First-principles data

A neutral Cl vacancy (next to 2 Mg and 1 V) in MgV2Cl6 (space group C2/m) (27-atom cell) was studied in PBEsol+DMFT (remark: not the ground state), where its largest lasting moment of a d shell in the paramagnet equals 3.860 μB and its largest instantaneous moment of a d shell equals 3.908 μB.
Within PBEsol+DMFT, the point defect Bi<sub>Sn</sub> in RbCrSnSe<sub>4</sub> (space group Pm) (site fraction 1/4) is found to have a largest lasting moment of a d shell in the paramagnet of 3.183 μB and a largest instantaneous moment of a d shell of 3.405 μB.